| Compound | Symmetry | Case | Method | Remark | Result |
|---|---|---|---|---|---|
| cubic VRuSi | F-43m | - | DFT (PBE) | - | DOS near EF (about ±0.2 eV) 1.483 states/eV per atom; average Fermi velocity 2.318 10⁵ m/s |
| KBiCrO3 | Imm2 | - | DFT (r2SCAN) | - | DOS near EF (about ±0.2 eV) 0.268 states/eV per atom; spin polarization P close to the Fermi level 25.81 %; highest spin magnetic moment among all atomic sites 2.441 μB |
| tetragonal TaTi4C5 | I4/mmm | - | DFT (r2SCAN) | - | DOS near EF (about ±0.2 eV) 0.203 states/eV per atom |
| tetragonal Ru2Al3 | I4/mmm | - | DFT (PBE) | doubtful | DOS near EF (about ±0.2 eV) 0.281 states/eV per atom |
| hexagonal Re3N2S3 | P-62m | - | DFT (PBEsol) | - | DOS near EF (about ±0.2 eV) 0.638 states/eV per atom |
| hexagonal NbMoCu6 | P-6m2 | under 2 GPa pressure | DFT (r2SCAN) | - | DOS near EF (about ±0.2 eV) 0.832 states/eV per atom |
| cubic metallic lead | Fd-3m | under 1.5 GPa pressure | DFT-LDA | - | DOS near EF (about ±0.2 eV) 0.229 states/eV per atom; average Fermi velocity 9.328 10⁵ m/s |
| CoAgSn8 | C222 | - | optB86b-vdW | - | DOS near EF (about ±0.2 eV) 0.473 states/eV per atom |